When K4Ti2Ta2O11 (Cm) is calculated with r2SCAN+U, the volume per atom is 14.5 Å3/atom.

When NaNiS2 (R3m) is calculated with r²SCAN, the E_form is -0.72 eV/atom.